Simulation summary

When the reaction O-H* + HfCl4 → O-HfCl3* + HCl at a full inhibitor layer of butyltrihydroxysilane (bound by Si(nBu)(OH)3 + OH* → SiC4H11O3* + H2O; 4.2 per nm²) on OH-terminated amorphous HfO2 (6.7 OH nm⁻²) (10 Pa gas pressure, 1.19 nm² cell) is calculated with transition-state theory on HSE06-D3(BJ)//r2SCAN+rVV10 (remark: not checked against measurements; an unconfirmed saddle; one patch of a glass that a learned potential made; other bonds change too; the reference layer relaxed to a lower form; with estimated vibrations), the log10 of the net rate per site in s⁻¹, ignoring competing reactions (150 °C) is -5.7, the log10 of the net rate per site in s⁻¹, ignoring competing reactions (250 °C) is -4.8 and the log10 of the net rate per site in s⁻¹, ignoring competing reactions (350 °C) is -4.2. When the reaction Si-H* + HfCp(NMe2)3 → Si-NMe2* + HfH(C5H5)(NMe2)2 (HfCp(NMe2)3 = (cyclopentadienyl)tris(dimethylamido)hafnium) on Si-H-terminated α-cristobalite SiO2(101) (4.9 groups/nm²) (10 Pa gas pressure, 1.63 nm² cell) is calculated with transition-state theory on rev-vdW-DF2//r2SCAN+rVV10 (remark: this method missed its lab check on sticking probabilities), the log10 of the net rate per site in s⁻¹, ignoring competing reactions (150 °C) is -8.9, the log10 of the net rate per site in s⁻¹, ignoring competing reactions (250 °C) is -8.1, the log10 of the net rate per site in s⁻¹, ignoring competing reactions (350 °C) is -7.5 and the log10 of the net rate per site in s⁻¹, ignoring competing reactions (450 °C) is -7.0. When the reaction [C4H9S]* + Mo(MeCp)(CO)2(NO) → MeCp* + [C4H9S]Mo(CO)2(NO) (Mo(MeCp)(CO)2(NO) = dicarbonyl(methylcyclopentadienyl)(nitrosyl)molybdenum) at a full inhibitor layer of butanethiol (bound by BuSH → C4H9S* + ½ H2; 6.1 per nm²), less one molecule per cell, on W(110) (clean surface) (10 Pa gas pressure, 1.48 nm² cell) is calculated with transition-state theory on optB88-vdW//r2SCAN+rVV10 (remark: not checked against measurements; from a constrained structure, not a true saddle; the final products' energy is unknown; the reference layer relaxed to a lower form; with estimated vibrations), the log10 of the net rate per site in s⁻¹, ignoring competing reactions (150 °C) is -35.5, the log10 of the net rate per site in s⁻¹, ignoring competing reactions (250 °C) is -29.7 and the log10 of the net rate per site in s⁻¹, ignoring competing reactions (350 °C) is -25.7. We ran transition-state theory on rev-vdW-DF2//r2SCAN+rVV10 on the reaction Hf(OtBu)4 → Hf(OtBu)3* + OtBu* (Hf(OtBu)4 = tetrakis(tert-butoxo)hafnium) on bare (100) face of TiN (10 Pa gas pressure, 1.78 nm² cell) (remark: this method missed its lab check on sticking probabilities; crowded by its periodic images; the product can fall back, so it assumes a further step that takes 1 s) and found that its log10 of the net rate per site in s⁻¹, ignoring competing reactions (150 °C) is -8.6, its log10 of the net rate per site in s⁻¹, ignoring competing reactions (250 °C) is -6.6, its log10 of the net rate per site in s⁻¹, ignoring competing reactions (350 °C) is -5.2 and its log10 of the net rate per site in s⁻¹, ignoring competing reactions (450 °C) is -5.5. We ran transition-state theory on rev-vdW-DF2//r2SCAN+rVV10 on the reaction [C6H6N]* + AlHMe2 → Me* + [C6H6N]AlHMe (AlHMe2 = hydridodimethylaluminium) at a full inhibitor layer of aniline (bound by aniline → C6H6N* + ½ H2; 5.4 per nm²) on Cu(111) (clean surface) (10 Pa gas pressure, 1.48 nm² cell) (remark: not checked against measurements; a lower path may exist; an inhibitor lifts off the surface, over an unknown barrier; from a constrained structure, not a true saddle; includes a rearrangement of the surface; its electronic state is in doubt; the final products' energy is unknown; the top may be a constrained point on the way into the layer; with estimated vibrations) and found that its log10 of the net rate per site in s⁻¹, ignoring competing reactions (150 °C) is -38.1, its log10 of the net rate per site in s⁻¹, ignoring competing reactions (250 °C) is -30.6 and its log10 of the net rate per site in s⁻¹, ignoring competing reactions (350 °C) is -25.5. When the reaction Ru(acac)3 → Ru(acac)2* + acac* (Ru(acac)3 = tris(acetylacetonato)ruthenium) at a full inhibitor layer of (dimethylamino)trimethylsilane (bound by SiMe3(NMe2) → SiC5H14N* + ½ H2; 1.9 per nm²) on Ru(0001) (clean surface) (10 Pa gas pressure, 1.57 nm² cell) is calculated with transition-state theory on rev-vdW-DF2//r2SCAN+rVV10 (remark: not checked against measurements; from a constrained structure, not a true saddle; the final products' energy is unknown; the inhibitors move aside, over an unknown barrier; with estimated vibrations), the log10 of the net rate per site in s⁻¹, ignoring competing reactions (150 °C) is -46.4, the log10 of the net rate per site in s⁻¹, ignoring competing reactions (250 °C) is -38.9 and the log10 of the net rate per site in s⁻¹, ignoring competing reactions (350 °C) is -33.8. When the reaction O-H* + MoO2(acac)2 → O-MoO2(acac)* + Hacac (MoO2(acac)2 = bis(acetylacetonato)dioxomolybdenum) at a full inhibitor layer of (dimethylamino)trimethylsilane (bound by SiMe3(NMe2) + H* → SiC3H9* + C2H7N; 2.7 per nm²) on OH-terminated amorphous Al2O3 (7.2 OH nm⁻²) (10 Pa gas pressure, 1.11 nm² cell) is calculated with transition-state theory on optB88-vdW//r2SCAN+rVV10 (remark: not checked against measurements; from a constrained structure, not a true saddle; one patch of a glass that a learned potential made; the slab has a lower form; the true top may be higher; with estimated vibrations), the log10 of the net rate per site in s⁻¹, ignoring competing reactions (150 °C) is -6.3, the log10 of the net rate per site in s⁻¹, ignoring competing reactions (250 °C) is -6.0 and the log10 of the net rate per site in s⁻¹, ignoring competing reactions (350 °C) is -5.8.